Calculated properties

Within GW (G0W0@PBE), InAlN2 in P3m1 is found to have a calculated bandgap of 1.79 eV. Measurements on Al0.5In0.5N (alloy, wurtzite, P63mc) find an optical gap of 2.56 eV (film, sputtered on sapphire, degenerate n-type 10^20-10^21 cm-3, Burstein-Moss shifted).
ordered In0.5Ga0.5P0.75Sb0.25 in Amm2, no. 38 (uniaxially strained by -2.4% along [100], zero transverse strain) was studied in DFT-LDA, where its calculated bandgap equals 0.00 eV.